Calculated properties

thermal ALD of CoAl on Al/Co-terminated CoAl(110) from Co(acac)3, then AlCl3, then H2, doses: 10 Pa for 2 s then 100 Pa for 10 s then 100 Pa for 10 s, with 5 s purges, acac: acetylacetonate
functional: a mean-field microkinetic model on RPBE//rev-vdW-DF2 (worse than guessing on published processes)
remark: this model missed its lab check; the model has no sink for the precursor's carbon, so any that stays limits growth; no growth of CoAl; that may be false, as this functional puts deposition too far uphill; not yet steady
net growth per cycle (GPC) of Al at 400 °C: -0.023 atoms/nm²
net growth per cycle (GPC) of Co at 400 °C: 0.00 atoms/nm²

thermal ALD of NiAl on Al/Ni-terminated NiAl(110) from NiCp(NO), then Al(CH3)2Cl, then H2, doses: 10 Pa for 2 s then 100 Pa for 10 s then 100 Pa for 10 s, with 5 s purges
functional: a mean-field microkinetic model on r2SCAN+rVV10//rev-vdW-DF2 (worse than guessing on published processes)
remark: this model missed its lab check; the model has no sink for the precursor's carbon, so any that stays limits growth; saturation is unsure, as dense layers rebuild the surface; no growth of NiAl, with solid AlN favoured; that may be false, as this functional puts deposition too far uphill
net growth per cycle (GPC) of Al at 100 °C: 0.00 atoms/nm²
net growth per cycle (GPC) of Ni at 100 °C: 0.00 atoms/nm²

thermal ALD of RuAl on Al-terminated RuAl(100) from Ru(Me-amd)2(CO)2, then Al(CH3)3, doses: 10 Pa for 2 s then 100 Pa for 10 s, with 5 s purges, Me-amd: N,N'-dimethylacetamidinate
functional: a mean-field microkinetic model on RPBE//rev-vdW-DF2 (worse than guessing on published processes)
remark: this model missed its lab check; depends on steps whose barriers are unknown; growth from the precursor alone may be false; the precursor already loosens a ligand as it lands; the model has no sink for the precursor's carbon, so any that stays limits growth; no growth of RuAl; that may be false, as this functional puts deposition too far uphill
net growth per cycle (GPC) of Al at 100 °C: 0.00 atoms/nm²
net growth per cycle (GPC) of Ru at 100 °C: 0.00 atoms/nm²

thermal ALD of CuAl2 on Al-terminated θ-CuAl2(001) from Cu(P(CH3)3)Cp, then AlH3(N(CH3)3), doses: 10 Pa for 2 s then 100 Pa for 10 s, with 5 s purges
functional: a mean-field microkinetic model on RPBE//rev-vdW-DF2 (worse than guessing on published processes)
remark: this model missed its lab check; the precursor already loosens a ligand as it lands; the model has no sink for the precursor's carbon, so any that stays limits growth; saturation is unsure, as dense layers rebuild the surface; the cycles deposit an excess of the co-reactant's metal, off the film's composition; the amount may depend on the film's assumed reach; the co-reactant alone keeps depositing its own metal
net growth per cycle (GPC) of Al at 100 °C: 16000 atoms/nm²
net growth per cycle (GPC) of Cu at 100 °C: 18 atoms/nm²
net growth per cycle (GPC) of Al at 200 °C: 420000 atoms/nm²
net growth per cycle (GPC) of Cu at 200 °C: 21 atoms/nm²
net growth per cycle (GPC) of Al at 300 °C: 910000 atoms/nm²
net growth per cycle (GPC) of Cu at 300 °C: 24 atoms/nm²

thermal ALD of TiAl on Al-terminated γ-TiAl(110) from TiCl4, then Al(CH3)3, then H2, doses: 10 Pa for 2 s then 100 Pa for 10 s then 100 Pa for 10 s, with 5 s purges
functional: a mean-field microkinetic model on optB88-vdW//rev-vdW-DF2 (worse than guessing on published processes)
remark: this model missed its lab check; saturation is unsure, as dense layers rebuild the surface; no growth of TiAl, with solid TiC favoured; that may be false, as this functional puts deposition too far uphill
net growth per cycle (GPC) of Al at 200 °C: 0.00 atoms/nm²
net growth per cycle (GPC) of Ti at 200 °C: 0.00 atoms/nm²

thermal ALD, film: Al3Ti, starting surface: Al3Ti(110), Al-terminated, pulse sequence: Ti(C6H6)2, Al(CH3)3, doses: 10 Pa for 2 s then 100 Pa for 10 s, with 5 s purges
functional: a mean-field microkinetic model on rev-vdW-DF2 (worse than guessing on published processes)
remark: this model missed its lab check; the model has no sink for the precursor's carbon, so any that stays limits growth; saturation is unsure, as dense layers rebuild the surface; no growth of Al3Ti, with solid C favoured; that may be false, as this functional puts deposition too far uphill
net growth per cycle (GPC) of Al at 200 °C: 0.00 atoms/nm²
net growth per cycle (GPC) of Ti at 200 °C: 0.00 atoms/nm²

thermal ALD of IrAl on Al/Ir-terminated IrAl(110) from Ir(C2H4)2Cp, then Al(CH3)3, doses: 10 Pa for 2 s then 100 Pa for 10 s, with 5 s purges
functional: a mean-field microkinetic model on r2SCAN+rVV10//rev-vdW-DF2 (worse than guessing on published processes)
remark: this model missed its lab check; the model has no sink for the precursor's carbon, so any that stays limits growth; no growth of IrAl, with solid C favoured; that may be false, as this functional puts deposition too far uphill
net growth per cycle (GPC) of Al at 200 °C: 0.00 atoms/nm²
net growth per cycle (GPC) of Ir at 200 °C: 0.00 atoms/nm²
net growth per cycle (GPC) of Al at 400 °C: 0.91 atoms/nm²
net growth per cycle (GPC) of Ir at 400 °C: 0.00 atoms/nm²

thermal atomic layer deposition of Al3Sc on Al/Sc-terminated Al3Sc(111) using Sc(Me-amd)3 followed by Al(CH3)3 and then H2, doses: 10 Pa for 2 s then 100 Pa for 10 s then 100 Pa for 10 s, with 5 s purges, Me-amd: N,N'-dimethylacetamidinate
functional: a mean-field microkinetic model on r2SCAN+rVV10//rev-vdW-DF2 (worse than guessing on published processes)
remark: this model missed its lab check; the precursor already loosens a ligand as it lands; the model has no sink for the precursor's carbon, so any that stays limits growth; saturation is unsure, as dense layers rebuild the surface; no growth of Al3Sc, with solid AlN favoured; that may be false, as this functional puts deposition too far uphill; not yet steady
net growth per cycle (GPC) of Al at 200 °C: 0.39 atoms/nm²
net growth per cycle (GPC) of Sc at 200 °C: 0.00 atoms/nm²

thermal ALD, film: Al3Ta, starting surface: Al3Ta(110), Al-terminated, pulse sequence: TaBr5, AlH(CH3)2, doses: 10 Pa for 2 s then 100 Pa for 10 s, with 5 s purges
functional: a mean-field microkinetic model on rev-vdW-DF2 (worse than guessing on published processes)
remark: this model missed its lab check; saturation is unsure, as dense layers rebuild the surface; by-products leave only because the model's crowding weakens their binding; the cycles deposit an excess of the co-reactant's metal, off the film's composition; the amount may depend on the film's assumed reach; the co-reactant alone keeps depositing its own metal
net growth per cycle (GPC) of Al at 300 °C: 400 atoms/nm²
net growth per cycle (GPC) of Ta at 300 °C: 5.4 atoms/nm²
net growth per cycle (GPC) of Al at 400 °C: 21000 atoms/nm²
net growth per cycle (GPC) of Ta at 400 °C: 13 atoms/nm²

thermal ALD of RhAl on Al/Rh-terminated RhAl(110) from Rh(acac)3, then AlH3(N(CH3)3), doses: 10 Pa for 2 s then 100 Pa for 10 s, with 5 s purges, acac: acetylacetonate
functional: a mean-field microkinetic model on optB88-vdW//rev-vdW-DF2 (worse than guessing on published processes)
remark: this model missed its lab check; the model has no sink for the precursor's carbon, so any that stays limits growth; the cycles deposit an excess of the co-reactant's metal, with solid Al2O3 favoured; the co-reactant alone keeps depositing its own metal
net growth per cycle (GPC) of Al at 400 °C: 1.1e+07 atoms/nm²
net growth per cycle (GPC) of Rh at 400 °C: 0.024 atoms/nm²